Computed values

PBEsol run on La2RhAl4Ge2(100) [I4/mmm], 4.3 Å slab finished: calculated band gap E_g = 0.0 eV
HISS+SOC run on HgZn2S2Se(11-20) [P3m1], 4.0 Å slab finished: calculated band gap E_g = 3.4 eV